Computed values

HfWCN (space group R3m) (at p = 5 GPa) was studied in WC, where its DOS within ~0.2 eV of E_F equals 0.307 states/eV per atom and its mean Fermi velocity ⟨v_F⟩ equals 6.595 10⁵ m/s.
AgAu4Sb (space group P-6m2) was studied in WC, where its DOS within ~0.2 eV of E_F equals 0.308 states/eV per atom.
Nb2C (space group P-3m1) was studied in GGA-PBEsol, where its DOS within ~0.2 eV of E_F equals 0.469 states/eV per atom.
TiMoCS (space group P-6m2) was studied in PW91, where its DOS within ~0.2 eV of E_F equals 0.467 states/eV per atom.
Co3PtGeSi3 (space group Pm) was studied in LDA (VWN) (remark: doubtful), where its DOS within ~0.2 eV of E_F equals 0.336 states/eV per atom.
Within BLYP, C54 TiSi2 ((001) plane strained biaxially by +1%) is found to have a DOS within ~0.2 eV of E_F of 0.383 states/eV per atom, a strain energy per atom of 2.285 meV atom⁻¹ and an avg. in-plane stress (+ = tension) of 2.298 GPa.
Within revTPSS, RbInCu2O4 (space group Amm2) is found to have a DOS within ~0.2 eV of E_F of 0.496 states/eV per atom.
Within GGA-PBEsol, NaZn2 (space group Fd-3m) (at p = 2.5 GPa) (remark: doubtful) is found to have a DOS within ~0.2 eV of E_F of 0.300 states/eV per atom.
S (space group Pmma) was studied in GGA-PBE, where its DOS within ~0.2 eV of E_F equals 0.478 states/eV per atom.
An isolated sheet of TaNBr was studied in GGA-PBEsol, where its DOS within ~0.2 eV of E_F equals 1.006 states/eV per atom.
A15 Nb3Si (space group Pm-3n) (at p = 2 GPa) was studied in GGA-PBE, where its DOS within ~0.2 eV of E_F equals 1.329 states/eV per atom.
MnS (space group P63/mmc) was studied in PW91 (remark: not the ground state), where its DOS within ~0.2 eV of E_F equals 0.639 states/eV per atom, its mean Fermi velocity ⟨v_F⟩ equals 3.669 10⁵ m/s, its spin polarization ratio near the Fermi energy equals -16.35 % and its maximum spin magnetic moment on a single atom equals 2.255 μ_B. Experimentally, MnS (α, Fm-3m) has an ordered moment of 5 μB (for Mn, 4.2 K).
Ba2Sn3 (space group Immm) was studied in GGA-PBEsol, where its DOS within ~0.2 eV of E_F equals 0.566 states/eV per atom.
Within PW91, ScZrTaV (space group Pmm2) (+2.25% biaxial strain in the (001) plane, other dimensions held) is found to have a DOS within ~0.2 eV of E_F of 1.132 states/eV per atom and a mean Fermi velocity ⟨v_F⟩ of 2.984 10⁵ m/s.
Within GGA-PBEsol, ZnGeS2 (space group R-3m) is found to have a DOS within ~0.2 eV of E_F of 0.090 states/eV per atom.
InGaPSb (space group Pmn21) (constrained to the InGaAsSb lattice) was studied in GGA-PBEsol (remark: doubtful), where its DOS within ~0.2 eV of E_F equals 0.034 states/eV per atom.